DFT results

Compound & Space group & System & measured & Functional & Remark & Result \\
\hline
Ti5WCo4 & P4/mmm & at a pressure of 5 GPa & - & BLYP & - & computed Eg 0.00 eV \\
Co4PtPd4 & I4/mmm & - & - & GAM & - & net spin moment 1.02 μB/atom \\
Hf3TiCr2Si4 & Amm2 & under uniaxial strain of +2% in the [100] direction, other dimensions fixed & - & r2SCAN meta-GGA & - & near-Fermi-level density of states (DOS, window half-width ≈ 0.2 eV) 0.494 states/eV per atom; E(ε) − E(0) 5.020 meV per atom; uniaxial stress (+ tensile, − compressive) 5.102 GPa \\
HfNb2Si2C5 & P3m1 & - & - & HSE06 hybrid DFT & doubtful: it includes the strain energy of another functional's geometry & formation energy -0.01 eV per atom \\
Zr8Rh & I4/mmm & - & - & r2SCAN+D3(BJ) & doubtful & near-Fermi-level density of states (DOS, window half-width ≈ 0.2 eV) 1.304 states/eV per atom \\
PuB12 & Fm-3m & +3% [001] uniaxial strain & unstrained PuB12 (fcc, Fm-3m): density = 5.842 g/cm³ & DFT (PBEsol) & - & calculated density 5.971 g/cc; ⟨dNN⟩ 1.789 Å; minimum distance from B to its nearest neighbors 1.706 Å; longest B bond length in the first coordination shell 1.791 Å; average lateral strain -0.534 % \\
SiSe2 & P-3m1 & - & - & DFT-LDA & - & energy relative to the P21/c phase 15.99 meV per atom \\
Zr4CrAlN2 & P-6m2 & - & - & MACE-MPA-0 (machine-learned potential) & - & modulus of rigidity (Hill average) 58.12 GPa; Young's modulus (Voigt–Reuss–Hill average) 144.7 GPa; elastic stiffness constant C11 205.0 GPa; elastic stiffness constant C12 63.78 GPa; elastic stiffness constant C13 46.06 GPa; elastic stiffness constant C33 144.4 GPa \\
In3GaSe3S & R3m & - & - & rev-vdW-DF2 & - & formation energy -0.52 eV per atom \\
C38H52N2Se2 & P-1 & - & - & HSE06+D3 & - & computed Eg 2.37 eV \\
HgWO4 & I41/a & - & - & mBJ & - & electron band mass 0.76 mₑ \\
Mn4Fe3Ni & P-4m2 & - & - & DFT (PBEsol) & doubtful & net spin moment 0.26 μB/atom \\
ordered Rb0.5Li1.5S & C2/m & (100) in-plane biaxial strain of +1.5% & - & PET-MAD-S 1.6 (machine-learned potential) & - & volume per atom 21.2 Å³/atom \\
Ti2W3O12 & Pbcn & keeping the In2W3O12 lattice & - & r2SCAN+D3(BJ)-ATM & - & near-Fermi-level density of states (DOS, window half-width ≈ 0.4 eV) 0.231 states/eV per atom; degree of spin polarisation around EF 84.69 %; largest on-site spin moment 0.685 μ_B \\
LaYAl2O6 & Imm2 & at a pressure of 3 GPa & - & r2SCAN meta-GGA & - & volume per atom 10.4 Å³/atom \\
Ba2ZnBi2 & Ibam & - & - & MN12-SX & - & computed Eg (direct) 0.910 eV \\